PBE predicts that ordered Sr0.5Ca0.5IrO3 [No. 38] has a mean interatomic distance between strontium and its 8 nearest neighbouring atoms of 2.561 Å.
LDA predicts that ordered Sn1.5Ge0.5SiN4 [No. 6] has a formation energy from the elements of -0.50 eV per atom.
MACE-MPA-0 (machine-learned potential) gives ordered CdSi0.5Ge0.5O3 [No. 148] an atomic volume of 10.1 Å3/atom.
PBEsol gives a neutral titanium-on-tantalum antisite defect (site 2 of 2) in Ta3TiC4 [No. 65] (32-atom supercell, referenced to the pure elements) a defect formation enthalpy ΔH_f of -0.74 eV.
PET-OMat-S (machine-learned potential) predicts that an atomically thin sheet of HgSbSeS2 has a mixing energy relative to isostructural HgSbS3 and HgSbSe3 sheets of 2.544 meV per atom.
GLLB-SC gives an atomically thin sheet of ordered W0.5Mo0.5Te2 [No. 12] (1 ML) a calculated bandgap of 1.57 eV.
HSE06@PBE predicts that a neutral F vacancy (next to 9 F and 3 Lu) in LuF3 [P-3c1] (24-atom cell) has a calculated widest DOS gap near the Fermi level E_F of 7.280 eV, a calculated HOMO-LUMO gap of 1.667 eV, a total spin moment per cell of 1 Bohr magnetons and a maximum spin magnetic moment on a single atom of 0.080 Bohr magnetons.
HSEsol predicts that bismuth replacing sulfur (site 1 of 4) in HgMg4ZnS4Se2 [No. 8] (site fraction 1/8) (remark: doubtful) has a calculated widest DOS gap near the Fermi level E_F of 0.713 eV.